Computed values

D022 TaPd3 (I4/mmm) was studied in DFT (PBEsol), where its lattice constant a equals 3.876 Å and its lattice constant c equals 7.956 Å. In experiments on it, a = 3.88, c = 7.978 Å (D022). Within transition-state theory on optB88-vdW//r²SCAN+rVV10, the reaction MoO2Br2 → MoO2Br* + Br* on clean copper (111) surface (0.88 nm² surface unit cell, gas-phase pressure of 10 Pa) (remark: r2SCAN+rVV10 missed its lab check on sticking probabilities; a structure isn't fully relaxed; an unconfirmed saddle; with estimated vibrations) is found to have a log10 of the rate constant of the reaction from the adsorbed state in s⁻¹ (250 °C) of 12.4, a log10 of the reverse rate constant in s⁻¹ (250 °C) of 8.2 and a log10 of the forward rate per site in s⁻¹, ignoring the reverse reaction (250 °C) of 4.1. Within scalar-relativistic r²SCAN, a free pair of neutral barium and gold atoms (lowest electronic state found, positive when Au carries the partial positive charge) is found to have a dipole moment (0.4 Å apart) of -3.91 D, a dipole moment (0.45 Å apart) of -2.94 D, a dipole moment (0.5 Å apart) of -0.75 D, a dipole moment (0.6 Å apart) of -2.32 D, a dipole moment (0.7 Å apart) of -1.77 D and a dipole moment (0.8 Å apart) of 1.80 D. Interstitial N in α-quartz SiO2 (P3221) (net spin 0 μB at charge +1 and 1 μB at charge 0) was studied in hybrid DFT (HSE06), where its mass-weighted displacement ΔQ between the charge states (+1/0) equals 1.83 amu^½ Å and its largest displacement of an atom between the charge states (+1/0) equals 0.18 Å. H interstitial in amorphous In-Ga-Zn-O (In:Ga:Zn = 1:2:1) (charge -1, H bonded to an O whose neighbours are In at 2.20 Å, In at 2.20 Å, Ga at 2.29 Å, next O at 1.67 Å from the H) was studied in DFT (r2SCAN) (remark: a learned potential made the glass; this method's wavenumbers just missed their lab check), where its harmonic O-H stretch wavenumber equals 3132 cm-1, its O-H bond length equals 0.994 Å and its Bader charge of H equals 0.62 e. Within r²SCAN-D4//ωB97X-D3(BJ), the gas-phase dissociative ionization e⁻ + In(C5Me5)Me → In(C5Me5) + CH3⁺ + 2 e⁻ (remark: not checked against measurements) is found to have a thermochemical threshold energy at 0 K of 10.44 eV. migration of the C atom deeper into Rh at its (100) surface (1.7 carbon atoms nm⁻², surface to subsurface (depth ≤ 2.15 Å), most stable site in each region) was studied in rev-vdW-DF2, where its overall barrier (without zero-point energy) equals 1.91 eV, its zero-point correction to the barrier equals -0.01 eV and its rate prefactor (300 °C) equals 6.2e+12 s⁻¹. Li replacing Cd in zinc-blende CdS was studied in hybrid DFT (HSE06), where its distance from the Li atom to its nearest neighbour, S (charge +1) equals 2.35 Å and its displacement of the Li atom from the lattice site (charge +1) equals 0.53 Å. An O atom (bonded to 2 In and 1 Zn at 1.99 to 2.09 Å) in InGaZnO4 in a low-density amorphous state at 4.75 g/cm³ (defect-free quenched configuration #7) was studied in HSE06 on r²SCAN geometries (remark: such values missed their lab check; a learned potential made the glass), where its quadrupole coupling C_Q of ¹⁷O equals 4.98 MHz. Within LAK on r²SCAN geometries, an In atom (neighbours O at 2.08, 2.13, 2.19 and 2.22 Å; H at 1.80 Å; nearest metal Zn at 3.04 Å; 1.8 Å from the defect) at an O vacancy holding one H (charge +1; as H on metal; the missing O was bonded to 2 In, 1 Ga and 1 Zn; nearest metals In at 2.1 Å, Ga at 2.1 Å, In at 2.2 Å, Zn at 2.4 Å and Zn at 3.4 Å) in In-Ga-Zn oxide (amorphous, 4:1:1 metal atomic ratio) (remark: such values missed their lab check, which had only other elements; a learned potential made the glass) is found to have a quadrupole coupling C_Q of ¹¹⁵In of 358 MHz and a field-gradient asymmetry η of 0.64. H2 adsorbed on amorphous Si3N4 slab with NH2 and NH densities of 4.3 and 4.3 nm⁻² bearing the N-MoF5* species left when MoF6 reacts with N-H* and gives off HF (cell footprint 1.16 nm²) was studied in rev-vdW-DF2//r²SCAN+rVV10 (remark: not checked against measurements; one patch of a glass that a learned potential made; the precursor's own reaction is doubtful; the slab has a lower form), where its molecular adsorption energy (negative if bound) equals -0.09 eV. Within TASK, a Si dangling bond (backed by three C) near the interface of Al2O3 on 4H-SiC(0001) (0.9 Å into the 4H-SiC from interface 1, the Si face, (0001), of 4H-SiC against Al2O3) (remark: one site in one model; the same calculation in HSE06 failed its lab check) is found to have a transition level above valence band of 4H-SiC (+1/0) of 1.27 eV and a transition level above valence band of 4H-SiC (0/-1) of 2.25 eV. A free-standing 0.84 nm thick (10-10) film of MoP (P-6m2) (6 atomic layers, unlike faces with the top one P-terminated, with 9.7 N atoms/nm² adsorbed in an ordered layer on the top face) was studied in DFT (r2SCAN) (remark: this method missed its lab check on elements' work functions; the adsorbed layer is unstable against desorbing as molecules), where its work function (mean of the top and bottom faces) equals 4.64 eV. iridium in place of an titanium atom in amorphous TiN (average over sites) was studied in DFT (r2SCAN) (remark: not checked against measurements; a learned potential made the glass; some hops don't start from their lowest state; sites were chosen for an easy hop of the host's atom), where its barrier to hop into a neighbouring Ti vacancy equals 0.53 eV. the I-loss channel forming MgCl⁻ in DEA to gaseous MgClI was studied in CCSD(T)//ωB97X-D3(BJ) (remark: not checked against measurements), where its thermochemical threshold energy at 0 K equals 1.78 eV. Within HSE06 on r²SCAN geometries, a Ga atom (with a share of the trapped electrons; neighbours O at 1.86, 1.93 and 1.99 Å; nearest metal Zn at 2.39 Å; 4.5 Å from the defect) at an O vacancy holding one H (charge -1; as H on metal; the missing O was bonded to 1 Ga and 2 Zn; nearest metals Zn at 1.6 Å, Zn at 1.9 Å, Ga at 2.0 Å, Zn at 2.9 Å and Ga at 3.3 Å) in amorphous In-Ga-Zn oxide (In:Ga:Zn = 1:1:2) (remark: such values missed their lab check; a learned potential made the glass; it may ionize in a larger cell; metals trap two of the electrons, and in HSE06 such forms are almost never as stable as charge +1) is found to have a quadrupole coupling C_Q of ⁷¹Ga of -29.4 MHz and a field-gradient asymmetry η of 0.29. Within ωB97X-D3(BJ), gaseous c-C3F6O (name: hexafluoropropylene oxide) is found to have a zero-point energy of 1.076 eV. substitutional C at the Mo site 4.1 Å below the Si-terminated Mo3Si(110) surface (C does not stay on-site when relaxed) was studied in BEEF-vdW on rescaled rev-vdW-DF2 geometries (remark: the same calculation in rev-vdW-DF2 missed its lab check on pure metals), where its substitution energy (C taken from gaseous CH4 minus 2 H2, Mo returned to solid Mo) equals 4.27 eV. Within hybrid DFT (HSE06), tetragonal ZrO2:Sc,V (P42/nmc, 3.12% Sc and 3.12% V relative to all cations) (fully relaxed, single Zr30ScVO64 SQS) (remark: not checked against measurements) is found to have a computed band gap (counting any defect levels) of 4.30 eV. Within collision-limit rate theory on r²SCAN-D4//ωB97X-D3(BJ), the gas-phase ligand exchange Al(CH3CH(CH3)O)(CH3)2 + Zn(C2H5)2 → Al(CH3CH(CH3)O)(C2H5)(CH3) + Zn(C2H5)(CH3) (remark: not checked against measurements; no saddle was found, and the real rate may be far lower) is found to have a log10 of an upper bound on the rate constant in cm³ molecule⁻¹ s⁻¹ (100 °C, high-pressure limit) of -9.8, a log10 of an upper bound on the rate constant in cm³ molecule⁻¹ s⁻¹ (200 °C, high-pressure limit) of -9.8, a log10 of an upper bound on the rate constant in cm³ molecule⁻¹ s⁻¹ (300 °C, high-pressure limit) of -9.8 and a log10 of an upper bound on the rate constant in cm³ molecule⁻¹ s⁻¹ (400 °C, high-pressure limit) of -9.7. Within PBEsol ΔSCF on r²SCAN+rVV10 geometries, a Hf atom (in C4H12HfO4; bonded to 4 O, and to 2 Cl of the surface) of reacted Hf(OMe)4 (turned into C4H12Cl2HfO4 (with Cl2 from the slab, on Si)) on Si(100)-(2×1), with one Cl on each dimer atom (coverage 0.85 per nm²) (remark: not checked against measurements; other products may be lower; less sure for a transition metal in a compound) is found to have a core-level Hf 4f7/2 binding-energy shift (relative to Hf bonded to 4 O in gaseous Hf(OMe)4) of 0.23 eV. AlH3(N(CH3)3) adsorbed on Al/Ni-terminated NiAl(110) precovered with 2.4 acac per nm² (1.64 nm² cell, acac: acetylacetonate) was studied in r²SCAN+rVV10//rev-vdW-DF2 (remark: the same calculation in rev-vdW-DF2 missed its lab check on clean surfaces), where its adsorption energy (negative if bound) equals -2.17 eV. Within DFT (r2SCAN), a free-standing 0.48 nm diameter [2-1-10] nanowire of NbSi2 (P6222) (6 atoms per repeat, as Nb2Si4, 300 K, current along the wire) (remark: not checked against measurements; partly reconstructed from the ideal cut) is found to have a ballistic conductance (Fermi level shifted by -0.2 eV) of 0.982 G₀, a ballistic conductance (Fermi level shifted by -0.1 eV) of 0.548 G₀, a ballistic conductance (Fermi level shifted by +0.1 eV) of 0.451 G₀ and a ballistic conductance (Fermi level shifted by +0.2 eV) of 2.70 G₀. Within rev-vdW-DF2, the CH2 adsorbate on the Si termination of HfSi(210) (axis convention b < c < a) (remark: this method missed its lab check) is found to have a formation energy (against CH4(g) and H2(g)) of 0.56 eV.